Task: estimate the DFT (PBEsol) result for GaAlB2Sb4 (Amm2).
Answer: formation enthalpy 0.29 eV/atom

Task: estimate the DFT (PBEsol) result for AlZn2PdLa (Imm2, No. 44).
Answer: formation enthalpy -0.53 eV/atom

Task: estimate the MACE-MPA-0 (machine-learned potential) result for Cd2CaCs2S4 (C2/m, No. 12).
Answer: formation enthalpy -1.18 eV/atom

Task: estimate the optPBE-vdW result for SnCuTi2 (P4/mmm, No. 123).
Answer: formation enthalpy -0.22 eV/atom